DFT results

compound  space group  case  method  remark  result
amorphous In-Ga-Zn oxide (In:Ga:Zn = 5:1:3)  -  Zn atom (bonded to 4 O; 3.92 Å from the defect) at an O vacancy (charge 0; the missing O was bonded to 3 In and 1 Zn; nearest metals Zn at 1.6 Å, In at 2.0 Å, In at 2.2 Å, In at 2.4 Å and In at 3.6 Å)  HSE06 on r2SCAN geometries  such values missed their lab check; a learned potential made the glass; it may ionize in a larger cell  ⁶⁷Zn quadrupolar coupling constant C_Q 16.9 MHz
bare Ir(111)  -  Cl atom (bonded to 3 Ir of the surface; one of 2 alike) of the adsorbed product of the step TiCl3* → TiCl2* + Cl* (earlier: TiCl4 dissociates at its bond to Cl), coverage 0.98 per nm²  PBEsol ΔSCF on r2SCAN+rVV10 geometries  not checked against measurements; the product may have lower forms  Cl 2p3/2 BE shift (after adding the work function of the surface without adsorbates, reference: Cl attached to Ti in TiCl4 vapor) -1.54 eV
O vacancy with 2 of its neighboring O swapped for 2 N, near the a-Al2O3/a-In3GaZn2O8 interface  -  at a depth of 0.4 Å in amorphous Al2O3 from interface 1  r2SCAN meta-GGA  one site in one model; one charge is only metastable; the glass itself may hold the carrier; a broken-symmetry spin state; the same calculation in HSE06 missed its lab check  ε(+2/+1) − E_VBM, a-In3GaZn2O8 0.08 eV
w-AlN with 4.17% P on the anion sublattice  -  no external stress, supercell composition Al48P2N46, one polar domain  HSE06 hybrid DFT  not checked against measurements  piezoelectric stress coefficient e33 1.53 C m⁻²; piezoelectric stress coefficient e31 -0.54 C m⁻²; piezoelectric stress coefficient e15 -0.30 C m⁻²; effective thin-film piezoelectric coefficient e31,f -0.97 C m⁻²
silanol-terminated SiO2 (α-cristobalite, (101) face) with 4.9 single ≡Si–OH sites per nm²  -  C atom (in C4H9AlO; bonded to 2 H and Al) of the adsorbed product of the step O-AlMe(OiPr)* + H → O-Al(OiPr)(CH2)* + H2 (earlier: AlMe2(OiPr) monomer binds at O-H and loses Me as CH4), coverage = 0.61/nm2  r2SCAN ΔSCF on r2SCAN+rVV10 geometries  its lab check passed, but had no case like this; the product may have lower forms; about the mean of a spin-split line  C 1s binding energy (referenced to the vacuum level of the adsorbate-free surface, calibrated to one measured line) 289.98 eV
oxygen vacancy near the a-HfO2/a-SiO2 interface  -  5.5 Å into the amorphous HfO2 from interface 1, total charge +2, reaction: H in the O vacancy + H on a nearby anion → the vacancy + H2  r2SCAN + transition-state theory with a kT/h prefactor  one path at one site in one model; the products have a lower arrangement; not checked against measurements  log10 kr (s⁻¹, ZPE-corrected, T = 125 °C) 9.4; log10 kr (s⁻¹, ZPE-corrected, T = 400 °C) 11.1
N_O near the a-Al2O3/a-InGaZnO4 interface  -  at a depth of 2.7 Å in amorphous InGaZnO4 from interface 2  TASK  one site in one model; includes a wider rearrangement of the stack; an unsure charge correction; the same calculation in HSE06 missed its lab check  ε(+3/+2) − E_VBM, a-InGaZnO4 1.13 eV
zinc-blende InAs  F-43m  Y on In's site, neutral, 1e20 defects/cm³  r2SCAN + T-matrix and Boltzmann transport  this method missed its lab check; the host's gap nearly or wholly closes in this functional  mean phonon-defect scattering rate at 0.5 THz (force-constant perturbation only) 0.25 ns⁻¹; mean phonon-defect scattering rate at 1 THz (force-constant perturbation only) 11 ns⁻¹; mean phonon-defect scattering rate at 1.5 THz (force-constant perturbation only) 54 ns⁻¹; mean phonon-defect scattering rate at 2 THz (force-constant perturbation only) 21 ns⁻¹
reaction IrCl(CO)3* + AlI2* → Ir(CO)3* + AlClI2* on the Al/Ir-terminated IrAl(110) surface  -  -  r2SCAN+rVV10//rev-vdW-DF2  this method puts whole depositions too far uphill  ΔE of reaction with adsorbates at infinite separation -1.40 eV
the hcp Ru(0001) / C11b Re2Al(103) junction  -  listed from the bottom up, matched at 18:6 surface cells, strained by up to 2.8%, close-packed rows parallel  LAK + Landauer transport  the same calculation in r2SCAN missed its lab check on sharp joins of pure metals; an idealized interface; a lower structure may exist  AR 1.62 fΩ m²; 1 − T̄ for electrons incident from the lower Ru (T̄ = mean transmission probability) 78.4 %; mean interface reflection probability for electrons from the upper Re2Al 39.3 %; conductance per area from the Landauer formula 0.3633 ×10¹⁵ S/m²
underdense amorphous InGaZnO4 of density 5.24 g/cm³  -  In atom (bonded to 5 O at 2.09 to 2.15 Å), non-defective cell, melt-quench realization 7  r2SCAN meta-GGA  such values missed their lab check, which had only other elements; a learned potential made the glass  nuclear quadrupole interaction constant C_Q(¹¹⁵In) -162 MHz; electric-field-gradient (EFG) asymmetry η 0.54
anatase TiO2 supercell of 8 formula units with 2 Ga and 2 Ta substituting for Ti  -  lowest-energy config. found, stress = 0, SG C2/m, ideal anatase axes, a ≤ b, single domain, const. strain, T = 0 K  DFT (PBEsol)  the same calculation in r2SCAN+rVV10 missed its lab check  dielectric constant along a between fields of ±1 MV/cm 39.2; Pa(1 MV/cm) − Pa(0) 3.38 μC/cm2; ESD at 1 MV/cm along a 1.68 J/cm³
the gas-phase ion-pair formation e⁻ + GeFCl3 → GeFCl2⁺ + Cl⁻ + e⁻  -  -  PBE0-D3(BJ)//ωB97X-D3(BJ)  not checked against measurements  thermodynamic energy threshold E_thr at 0 K 9.20 eV
C  Fd-3m  Al on C's site, net spin 2 μB at charge +1 and 1 μB at charge 0  DD-r2SCAN  such values missed their lab check  E_rel (q = +1, from the q = 0 geometry) 0.17 eV; dimensionless Huang–Rhys coupling constant S for the defect relaxing in charge state +1 from its charge 0 geometry 2.0; 1D effective phonon energy ħΩ, charge +1, +1/0 CCD 88 meV; E_rel (q = 0, from the q = +1 geometry) 0.23 eV; dimensionless Huang–Rhys coupling constant S for the defect relaxing in charge state 0 from its charge +1 geometry 2.0; 1D effective phonon energy ħΩ, charge 0, +1/0 CCD 113 meV
pseudomorphic copper monolayer on molybdenum (110)  -  -  DFT (PBEsol)  the added element's arrangement is assumed  workfunction 4.5 eV
amorphous Ga-Zn oxide (Ga:Zn = 1:2)  -  Ga atom (bonded to 4 O; 3.83 Å from the defect) at an O vacancy holding two H (charge +2; as one H on metal and a hydroxyl; the missing O was bonded to 2 Ga and 1 Zn; nearest metals Ga at 1.8 Å, Ga at 1.9 Å, Zn at 2.3 Å, Zn at 2.7 Å and Zn at 3.6 Å)  r2SCAN meta-GGA  not checked against measurements; a learned potential made the glass; without the cell's charged background, about 0.2 eV higher per unit of positive charge; with the core hole its sign may differ  Ga 1s binding energy shift without final-state effects, relative to the Ga average in the defect-free film -0.20 eV; ΔEB(Ga 1s, initial state) with respect to the same site in the defect-free cell 0.15 eV